Simulation summary

HSE06+BSE predicts that NaYO2 (R3m) has a refractive index at 589 nm with excitons of 1.994.

HSE06+BSE gives AgLuS₂ (C2) a refractive index at 589 nm with excitons of 2.933.

HSE06+BSE predicts that ZrBi₂CaO₆ (R3) (pressure: 6 GPa) has a refractive index at 589 nm with excitons of 2.600.

HSE06+BSE predicts that Tl2CdZnF6 (P4/mmm) has a refractive index at 589 nm with excitons of 1.941.